DFT results

- cubic Ti6PtIn intermetallic [Pm-3]: r²SCAN bulk modulus B 129 GPa
- tetragonal LaPd2Al2 intermetallic [P4/nmm], (001) surface plane: r²SCAN surface energy σ 1.3 J/m²
- YZr4N4 [I4/m], (100) surface: r²SCAN workfunction 2.7 eV
- orthorhombic MgB12C2 [Imma]: r²SCAN ρ_calc 2.72 g/cm3, E_compound − E_competing phases -37 meV per atom, energy of cohesion 6.28 eV per atom
- tetragonal Co2Ac2O3Se2 [I4/mmm]: r²SCAN ΔH_f -2.2 eV per atom
- Al2SnO5 [Cmcm]: the RPA on formation and cohesion (on r²SCAN's orbitals) (remark: from white Sn) compound formation energy from RPA total energies -2.77 eV per atom
- Ba2Nb5O9 [P4/mmm]: the RPA on formation and cohesion (on r²SCAN's orbitals) cohesive energy E_coh from ACFDT-RPA 6.54 eV per atom, compound formation energy from RPA total energies -2.76 eV per atom
- L11 PdAg [R-3m]: r²SCAN modulus of elasticity in shear 48 GPa, elastic modulus 129 GPa
- trigonal manganese niobium oxide Mn3Nb6O11 [P-3m1]: r²SCAN+U (remark: the magnetic order is undecided) maximum magnetic moment on an individual atom 4.21 μB, saturation magnetisation μ_0M_s 0.00 T, energy by which FM order is favored over the best competing order -29 meV per magnetic atom
- hexagonal lutetium cobalt iodide Lu2Co2I [P6_3/mmc]: r²SCAN total magnetic moment per atom 0.6 μB/atom
- L10 GaTi, double counting: fixed, bands: r2scan, kelvin: 600: r²SCAN+DMFT at 600 K with a fixed double counting DMFT magnetic-ion character of the band-edge states (lesser of the two edge values, 0 if there is no gap or a broad band defines it) 0.00 %
- monoclinic C3H8S2 [P2_1/c]: r²SCAN+D4 cell volume per atom 10 Å3/atom